Formula & System & Functional & Remark & Energy (enthalpy) relative to AbbA BccB stacking [meV per unit cell] & Interlayer spacing between the facing atomic planes [Å] \\
\hline
parallel InSe bilayer at 50% of the interlayer displacement from AbbA BccB to AbbA CaaC stacking & compressed along the stacking direction at 0.5 GPa, stacking written bottom first, anions in caps & rev-vdW-DF2 & not checked against measurements; sensitive to the choice of valence shells & 25.92 & 3.052 \\